crystal; case; theory; remark; indium-115 quadrupolar coupling C_Q [MHz]
InGaZnO₄ in a low-density amorphous state at 5.24 g/cm³; In atom (bonded to 6 O at 2.05 to 2.42 Å), defect-free, quenched sample 5; LAK on r2SCAN geometries; "such values missed their lab check, which had only other elements; a learned potential made the glass"; -269